compound; space group; theory; result
monoclinic Y4IrTe2S; #10; r²SCAN+rVV10; "average Bader charge of Y 1.73 e; average Bader charge of Ir -2.54 e; average Bader charge of Te -1.39 e; average Bader charge of S -1.61 e"
tetragonal plumbous oxide (PbO); #87; r²SCAN+rVV10; "average Bader charge of Pb 1.22 e; average Bader charge of O -1.22 e"
orthorhombic MgCu3Au4; #51; r²SCAN; "average Bader charge of Mg 1.64 e; average Bader charge of Cu 0.29 e; average Bader charge of Au -0.63 e"
monoclinic Fe3Co2Ir4; #12; r²SCAN; "average Bader charge of Fe 0.67 e; average Bader charge of Co 0.36 e; average Bader charge of Ir -0.68 e"
cubic Eu4Os6O19; #197; r²SCAN; "average Bader charge of Eu 1.98 e; average Bader charge of Os 2.16 e; average Bader charge of O -1.10 e"
triclinic C6H12CoN8O8; #2; r²SCAN+rVV10; "average Bader charge of Co 1.46 e; average Bader charge of C 0.94 e; average Bader charge of O -0.89 e; average Bader charge of N -0.70 e; average Bader charge of H 0.47 e"
triclinic C11H11ClN2Sn; #2; r²SCAN+rVV10; "average Bader charge of N -1.38 e; average Bader charge of H 0.05 e; average Bader charge of Sn 1.26 e; average Bader charge of C 0.15 e; average Bader charge of Cl -0.69 e"
trigonal Fr3MoCl6; #163; r²SCAN+U+rVV10; "average Bader charge of Fr 0.89 e; average Bader charge of Mo 1.76 e; average Bader charge of Cl -0.74 e"
monoclinic K2Cu3InF12; #12; r²SCAN; "average Bader charge of K 0.93 e; average Bader charge of Cu 1.55 e; average Bader charge of In 2.19 e; average Bader charge of F -0.72 e"
monoclinic C8H10N6O2; #14; r²SCAN+rVV10; "average Bader charge of C 0.65 e; average Bader charge of H 0.09 e; average Bader charge of O -1.25 e; average Bader charge of N -0.59 e"
trigonal NaAgTiCl6; #149; r²SCAN+rVV10; "average Bader charge of Na 0.89 e; average Bader charge of Ag 0.66 e; average Bader charge of Ti 2.11 e; average Bader charge of Cl -0.61 e"
orthorhombic TaFeNiRh; #47; r²SCAN; "average Bader charge of Ta 1.31 e; average Bader charge of Fe 0.06 e; average Bader charge of Ni -0.43 e; average Bader charge of Rh -0.94 e"
rhombohedral Ra3Tc2O8; #166; r²SCAN; "average Bader charge of Ra 1.67 e; average Bader charge of Tc 2.10 e; average Bader charge of O -1.15 e"
tetragonal Ti2NbFe3; #123; r²SCAN; "average Bader charge of Ti 1.21 e; average Bader charge of Nb 0.77 e; average Bader charge of Fe -1.07 e"
tetragonal Fe2CoGe; #123; r²SCAN; "average Bader charge of Fe 0.26 e; average Bader charge of Co -0.08 e; average Bader charge of Ge -0.45 e"
orthorhombic ZnScInSe3; #63; r²SCAN+rVV10; "average Bader charge of Zn 0.70 e; average Bader charge of Sc 1.79 e; average Bader charge of In 0.70 e; average Bader charge of Se -1.07 e"